Calculated properties

crystal, symmetry, method, result, experiment
CaICl, No. 164, r2SCAN+rVV10, density 3.35 g/cm³; atomisation energy per atom 3.95 eV atom⁻¹, -
KPrPdO3, No. 12, GGA-PBE, density 5.65 g/cm³; formation energy ΔEcp relative to the most competing phases 10 meV per atom, -
Ti3Mn3BP2, No. 189, r²SCAN, density 5.79 g/cm³; formation energy ΔEcp relative to the most competing phases 20 meV per atom; atomisation energy per atom 4.97 eV atom⁻¹; N(EF) 0.49 per eV per atom, -
SrCeN2, No. 47, r²SCAN, density 6.11 g/cm³; formation energy ΔEcp relative to the most competing phases 90 meV per atom; atomisation energy per atom 5.15 eV atom⁻¹, -
La2Mn2Si2C, C2/m, r²SCAN, density 5.75 g/cm³; formation energy ΔEcp relative to the most competing phases 12 meV per atom; atomisation energy per atom 5.02 eV atom⁻¹; N(EF) 0.17 per eV per atom, -
(PH3Cl2)(ICl), P-1, r2SCAN+D4, density 2.60 g/cm³; formation energy ΔEcp relative to the most competing phases 121 meV per atom, -
LuS2, No. 14, r²SCAN, density 6.93 g/cm³; formation energy ΔEcp relative to the most competing phases 80 meV per atom; atomisation energy per atom 5.27 eV atom⁻¹, -
Na2CoS2, P42/nmc, r2SCAN+rVV10, density 2.78 g/cm³; atomisation energy per atom 3.42 eV atom⁻¹, -
cubic K2SnBr6, Fm-3m, r2SCAN+rVV10, density 3.89 g/cm³; formation energy ΔEcp relative to the most competing phases 16 meV per atom; atomisation energy per atom 2.92 eV atom⁻¹, K2SnBr6 (phase not stated): density 3.783 g/cm³
Bi2MoO6, No. 42, r²SCAN, density 8.00 g/cm³; formation energy ΔEcp relative to the most competing phases 13 meV per atom; atomisation energy per atom 4.76 eV atom⁻¹, "Bi2MoO6 (koechlinite, Pca21): density 8.28 g/cm³ (X-ray density)"
RbFe2S3, Cmcm, r²SCAN, density 3.36 g/cm³; formation energy ΔEcp relative to the most competing phases -41 meV per atom; atomisation energy per atom 4.09 eV atom⁻¹, -
PbSnF4, No. 11, r²SCAN, density 6.70 g/cm³; atomisation energy per atom 4.04 eV atom⁻¹, "PbSnF4 (tetragonal, P4/nmm): density 6.57 g/cm³ (X-ray density)"
Ta3Ni4Ir3Pt2, No. 2, r²SCAN, density 17.40 g/cm³; atomisation energy per atom 6.83 eV atom⁻¹; N(EF) 0.40 per eV per atom, -
LiAuF4, No. 84, r²SCAN, density 5.34 g/cm³; atomisation energy per atom 3.29 eV atom⁻¹, -
Mn3Co3Si2, No. 229, GGA-PBE, density 7.34 g/cm³; formation energy ΔEcp relative to the most competing phases 146 meV per atom; atomisation energy per atom 4.74 eV atom⁻¹; N(EF) 0.99 per eV per atom, -
Cu4NiTiSe4, No. 5, r2SCAN+rVV10, density 6.41 g/cm³; atomisation energy per atom 4.12 eV atom⁻¹, -